DFT results

Q: What does r²SCANh give for BiInO3 in Pbam (no spin)?
A: The calculated least direct gap is 3.92 eV and the density is 8.70 g/cm³.